Simulation summary

ωB97X-D3(BJ) predicts that the pre-reaction complex of the gas-phase ligand exchange MoF5 + BCl3 → MoClF4 + BCl2F (calculated as a doublet) has a B-F internuclear distance for the bond formed in going from reactants to products of 3.41 Å and a MBO(B–F) for the bond formed during the reaction of 0.00.